DFT results

Compound	Symmetry	Case	lab value	Functional	Remark	Result
hexagonal Sn₂N₂S	P6₃/mmc, no. 194	-	-	PET-MAD-S 1.6 (machine-learned potential)	-	formation energy 0.1 eV per atom
tetragonal Cd₂ZnTe₃ (cadmium zinc telluride)	I4̄m2, no. 119	-3% isotropic strain within the (001) plane	-	PBE0	-	theoretical band gap 2.1 eV
hexagonal lithium chloride	P6₃mc, no. 186	under +3% shear between [0001] and [112̄0]	unstrained LiCl (Fm-3m): band gap = 9.5 eV (approximate, exciton absorption not clearly separated, optical absorption)	HSE06@PBE	-	theoretical band gap 7.3 eV
B11 TiAg	P4/nmm	-	-	DFT (PBEsol)	doubtful	density of states within about 0.2 eV of the Fermi level 0.496 states/eV per atom; mean Fermi velocity 3.607 10⁵ m/s
cubic CsRu₂O₆ (cesium ruthenium oxide)	Fd3̄m, no. 227	-	-	DFT (PBE)	-	density of states within about 0.4 eV of the Fermi level 0.731 states/eV per atom
cubic Co₃NiSi₈ (cobalt nickel silicide)	Pm3̄m, no. 221	pressurized to 8 GPa	-	DFT (PBE)	-	density of states within about 0.4 eV of the Fermi level 0.284 states/eV per atom
trigonal GaAl₂PAs₂	P3m1, no. 156	-	-	GFN1-xTB (tight binding)	-	volume 22 Å³ per atom
orthorhombic NbTiN (niobium titanium nitride)	Pmn2₁, no. 31	-	-	PET-OMAD-S (machine-learned potential)	-	shear modulus (Hill average) 100.8 GPa; Young's modulus (Hill average) 258.3 GPa
rhombohedral FeZrO₃ (iron zirconium oxide)	R3c, no. 161	-	-	HSE06 hybrid DFT	-	theoretical smallest direct gap 3.317 eV; largest spin moment on one atom 3.653 μB
orthorhombic HfZrTi₂N₄ (hafnium zirconium titanium nitride)	Pmmm, no. 47	+0.8% isotropic strain within the (010) plane	-	DFT (PBE)	-	longest distance from N to its first shell of neighbours 2.265 Å; strain normal to the (010) plane -0.300 %
NaAgCl2	R-3m	-	-	PET-OMat-S (machine-learned potential)	-	formation energy -1.3 eV per atom
monoclinic Zr₂TiNiSi₄ (zirconium titanium nickel silicide)	Pm, no. 6	-3% isotropic strain within the (010) plane	-	DFT (PBEsol)	-	theoretical band gap 0.0 eV
SnWSe5	I4mm	-	-	DFT (PBE)	-	density 3.483 g/cm³; mean distance to the nearest neighbour 2.471 Å; lattice constant a 6.392 Å; lattice constant c 16.28 Å; mean distance from the Sn site to its 5 nearest neighbours 2.973 Å
orthorhombic SnSiO₄	Cmmm, no. 65	-3% isotropic strain within the (001) plane	-	r2SCAN meta-GGA	-	static dielectric constant 14
trigonal Sn₆C (tin carbide)	P3̄1c, no. 163	in the Sn₆O lattice	-	rev-vdW-DF2	doubtful	density of states within about 0.4 eV of the Fermi level 0.523 states/eV per atom
cubic dilanthanum tricarbide	I4̄3d, no. 220	-	-	PET-OMat-S (machine-learned potential)	-	formation energy -0.3 eV per atom
orthorhombic PtNiGeSi	Pmn2₁, no. 31	+2.4% isotropic strain within the (001) plane	-	DFT (PBEsol)	-	density of states within about 0.2 eV of the Fermi level 0.275 states/eV per atom; energy relative to the unstrained cell 12.13 meV/atom; mean in-plane stress, positive in tension 5.428 GPa
GeSb₂Se₄	-	sheet	-	DFT (PBEsol)	doubtful	electron affinity 4.8 eV
rhombohedral Hf₂Zr₃O₁₀ (hafnium zirconium oxide)	R3̄m, no. 166	uniaxial strain ∥ [0001]: -3%, transverse dimensions constant	-	LAK	-	mean electron effective mass 1.00 electron masses
cubic aluminum monophosphide	-	-	static permittivity = 9.8 (zincblende, 298 K)	DFT-LDA	-	static dielectric constant 10
orthorhombic Ca₃PSb	Pmm2, no. 25	-2.25% isotropic strain within the (010) plane	-	DFT (PBEsol)	-	lattice constant a 4.464 Å; lattice constant b 5.322 Å; lattice constant c 6.863 Å; density 2.780 g/cm³; mean distance to the nearest neighbour 2.877 Å; shortest distance from P to its first shell of neighbours 2.823 Å
orthorhombic InBN₂	Pmn2₁, no. 31	-	-	r2SCAN+rVV10	-	theoretical band gap 1.4 eV
tetragonal Sr₂RuSnO₆ (strontium ruthenium tin oxide)	I4/m, no. 87	[001] axis strained uniaxially by +1.6%	-	DFT (PBEsol)	-	volume 13 Å³ per atom
triclinic InAl₂Sb₃ (indium aluminum antimonide)	P1, no. 1	[001] axis strained uniaxially by +3%	-	r2SCAN+D3(BJ)-ATM	-	hole mass (harmonic mean over directions) 0.148 m_e; energy relative to the unstrained cell 6.481 meV/atom; uniaxial stress, positive in tension 2.269 GPa